Calculated properties

## Cs2AuPBr6 (P4/mmm), on the lattice of Cs2AuPI6
DFT (r2SCAN) results
remark: doubtful: the k-mesh, or the interpolation on it, may be too coarse
electronic density of states near the Fermi level (within about 0.2 eV): 0.172 states/eV per atom

## ZrS (P4/nmm), -2.25% biaxial strain in the (001) plane
DFT (LDA) results
electronic density of states near the Fermi level (within about 0.2 eV): 0.650 states/eV per atom

## Ag2 Mn1 Rh1 (Fm-3m), at 3 GPa
DFT (r2SCAN) results
electronic density of states near the Fermi level (within about 0.2 eV): 0.373 states/eV per atom
mean Fermi speed: 5.640 10⁵ m/s
spin polarization around the Fermi energy: -23.44 %
largest on-site spin moment: 4.256 μB

## Al1 La2 O6 Ru1 (P4/mmm), at 12 GPa
DFT-PBE results
electronic density of states near the Fermi level (within about 0.2 eV): 0.311 states/eV per atom
spin polarization around the Fermi energy: -12.42 %
largest on-site spin moment: 0.326 μB

## Na (P63/mmc)
DFT (LDA) results
electronic density of states near the Fermi level (within about 0.2 eV): 0.438 states/eV per atom
mean Fermi speed: 10.94 10⁵ m/s

## Nb1 P4 Ta3 (Pm), +2.4% [100] uniaxial strain
SCAN results
electronic density of states near the Fermi level (within about 0.2 eV): 0.410 states/eV per atom

## 1T-RhTe2, (0001)-plane biaxial strain: +1.2%
DFT-PBE results
electronic density of states near the Fermi level (within about 0.2 eV): 0.539 states/eV per atom
mean Fermi speed: 6.432 10⁵ m/s
strain energy Es: 3.095 meV/atom
⟨σ∥⟩ (tension positive): 1.403 GPa

## rock-salt YSe (Fm-3m)
PW91 results
electronic density of states near the Fermi level (within about 0.2 eV): 0.520 states/eV per atom
mean Fermi speed: 8.123 10⁵ m/s
GH: 32.69 GPa
Hill-averaged Young's modulus: 86.30 GPa
c11: 195.8 GPa
c12: 21.88 GPa

## Co1 P1 (Pnma)
DFT (r2SCAN) results
electronic density of states near the Fermi level (within about 0.2 eV): 0.482 states/eV per atom

## Al2 Cu1 Pt2 (P3m1)
LDA (VWN) results
electronic density of states near the Fermi level (within about 0.2 eV): 0.456 states/eV per atom

## LiZr2NiIn (Cmmm)
DFT (LDA) results
electronic density of states near the Fermi level (within about 0.2 eV): 0.814 states/eV per atom

## Co3 Ni3 Pd1 Zn1 (P4mm)
AM05 results
electronic density of states near the Fermi level (within about 0.2 eV): 1.207 states/eV per atom
spin polarization around the Fermi energy: -70.81 %
largest on-site spin moment: 1.683 μB

## Hf1 Si3 Ti2 (Cmmm)
DFT (LDA) results
electronic density of states near the Fermi level (within about 0.2 eV): 0.524 states/eV per atom

## WNbS2Se2 (P3m1), -3% biaxial strain in the (0001) plane
optB88-vdW results
electronic density of states near the Fermi level (within about 0.2 eV): 0.471 states/eV per atom

## Ga1 Zr2 (I4/mcm)
DFT-PBEsol results
electronic density of states near the Fermi level (within about 0.2 eV): 0.993 states/eV per atom

## Cd1 Eu3 O4 (Pm-3m)
DFT-PBEsol results
electronic density of states near the Fermi level (within about 0.2 eV): 0.922 states/eV per atom
spin polarization around the Fermi energy: 92.64 %
largest on-site spin moment: 6.653 μB

## Mo1 Nb1 S2 Se2 (P3m1)
GFN1-xTB (tight binding) results
electronic density of states near the Fermi level (within about 0.2 eV): 0.784 states/eV per atom

## B1 NdS
DFT (r2SCAN) results
electronic density of states near the Fermi level (within about 0.2 eV): 1.152 states/eV per atom
mean Fermi speed: 2.404 10⁵ m/s
spin polarization around the Fermi energy: 73.61 %
largest on-site spin moment: 3.313 μB

## C2 Ca3 Cd2 Hf3 (P-4m2), (001)-plane biaxial strain: +3%
DFT (LDA) results
remark: doubtful: the average over energy may be far from the value at the Fermi level itself, and can even change the other way
electronic density of states near the Fermi level (within about 0.2 eV): 0.890 states/eV per atom

## In1 O2 S2 Sb1 (Cmmm)
AM05 results
remark: doubtful
electronic density of states near the Fermi level (within about 0.2 eV): 0.056 states/eV per atom

## L21 AuAgZn2
r2SCAN+D3(BJ) results
electronic density of states near the Fermi level (within about 0.2 eV): 0.224 states/eV per atom
mean Fermi speed: 15.00 10⁵ m/s
GH: 29.26 GPa
Hill-averaged Young's modulus: 81.76 GPa
c11: 142.9 GPa
c12: 127.7 GPa

## Ni1 Ru1 (P4/mmm), [001]–[100] shear strain: +1.5%
DFT-PBEsol results
electronic density of states near the Fermi level (within about 0.2 eV): 1.366 states/eV per atom
mean Fermi speed: 3.707 10⁵ m/s
strain energy Es: 1.606 meV/atom
shearing stress: 2.937 GPa

## FeSi2 (P4/mmm)
rVV10 results
electronic density of states near the Fermi level (within about 0.2 eV): 0.397 states/eV per atom
mean Fermi speed: 2.246 10⁵ m/s

## MnP-type NiGe, (001)-plane biaxial strain: +2%
DFT-PBE results
electronic density of states near the Fermi level (within about 0.2 eV): 0.302 states/eV per atom
⟨σ∥⟩ (tension positive): 4.035 GPa

## La2 Ni1 S6 Si1 (P4/mmm), at 15 GPa
DFT (LDA) results
electronic density of states near the Fermi level (within about 0.2 eV): 0.325 states/eV per atom

## Nb1 Te4 W1, freestanding sheet
BLYP results
electronic density of states near the Fermi level (within about 0.2 eV): 0.688 states/eV per atom

## tetragonal SnP
PBE+D3 results
electronic density of states near the Fermi level (within about 0.2 eV): 0.249 states/eV per atom
mean Fermi speed: 13.56 10⁵ m/s

## fluorite-type NiSi2, -3% [001] uniaxial strain
DFT-PBE results
electronic density of states near the Fermi level (within about 0.2 eV): 0.300 states/eV per atom
mean Fermi speed: 6.738 10⁵ m/s
strain energy Es: 3.105 meV/atom
uniaxial tensile stress (negative in compression): -2.200 GPa

## Co1 Rh1 (P-6m2)
DFT-PBE results
electronic density of states near the Fermi level (within about 0.2 eV): 1.123 states/eV per atom
mean Fermi speed: 3.545 10⁵ m/s
spin polarization around the Fermi energy: -21.38 %
largest on-site spin moment: 1.937 μB

## hexagonal diamond Sn (P63/mmc)
AM05 results
remark: doubtful
electronic density of states near the Fermi level (within about 0.2 eV): 0.033 states/eV per atom

## Hf2 S3 Te1 (P3m1)
vdW-DF-C09 results
electronic density of states near the Fermi level (within about 0.2 eV): 0.202 states/eV per atom

## In1 P2 Sc1 (P4/mmm)
rVV10 results
electronic density of states near the Fermi level (within about 0.2 eV): 0.350 states/eV per atom
mean Fermi speed: 5.324 10⁵ m/s